{"compound": "rhombohedral Y2AsBr2", "space_group": "R-3m", "method": "Meep, on r2SCAN", "wire-grid extinction ratio at 193 nm [dB]": 32.3, "wire-grid transmittance at 193 nm [%]": 28}
{"compound": "VO2(M1)", "space_group": "P21/c", "method": "Meep, on r2SCAN+U with the gap of HSE06", "wire-grid extinction ratio at 193 nm [dB]": 26.6, "wire-grid transmittance at 193 nm [%]": 28}
{"compound": "monoclinic CsBiO2", "space_group": "C2/c", "method": "Meep, on r2SCAN+rVV10 with the gap of HSE06", "wire-grid extinction ratio at 193 nm [dB]": 33.5, "wire-grid transmittance at 193 nm [%]": 30}
{"compound": "tetragonal GaGeNbO6", "space_group": "I-4", "system": "gap: HSE06, wavelength: 193, period: 100, width: 30, height: 150", "method": "Meep, on r2SCAN with the gap of HSE06", "wire-grid extinction ratio at 193 nm [dB]": 45.5, "wire-grid transmittance at 193 nm [%]": 28}
{"compound": "orthorhombic CuFe2Se3", "space_group": "Pnma", "system": "gap: HSE06, wavelength: 193, period: 100, width: 30, height: 150", "method": "an index that was given by hand", "remark": "with an index that was given by hand", "wire-grid extinction ratio at 193 nm [dB]": 52.9, "wire-grid transmittance at 193 nm [%]": 28, "film's refractive index n at 193 nm": 2.23, "film's extinction coefficient k at 193 nm": 1.15}
{"compound": "monoclinic NaNbSiO5", "space_group": "P2_1/c", "system": "gap: G0W0, wavelength: 193, period: 100, width: 30, height: 150", "method": "Meep, on r2SCAN with the gap of G0W0@r2SCAN", "wire-grid extinction ratio at 193 nm [dB]": 12.0, "wire-grid transmittance at 193 nm [%]": 34}
{"compound": "orthorhombic ordered Pd2OBr0.5Cl1.5", "space_group": "Imm2", "method": "Meep, on r2SCAN with the gap of HSE06", "wire-grid extinction ratio at 193 nm [dB]": 44.5, "wire-grid transmittance at 193 nm [%]": 28}
{"compound": "orthorhombic KTl2Cl3", "space_group": "Cmmm", "method": "Meep, on r2SCAN with the gap of HSE06", "wire-grid extinction ratio at 193 nm [dB]": 22.2, "wire-grid transmittance at 193 nm [%]": 28}